Calculated properties

unsupported (111) nanosheet comprising 5 cationic layers of orthorhombic Pca21-HfO₂, bulk P ∥ c, 1×2 cell, 3 × [F⁻(ads) on the +P face, substitutional F_O on the −P face] per 90 Å² cell by LDA on r2SCAN+rVV10 geometries (remark: not checked against measurements) → E(parent bulk) − E(monoclinic P21/c bulk) 48.6 meV per cation, vacuum level difference between the polar faces (positive minus negative) 0.63 eV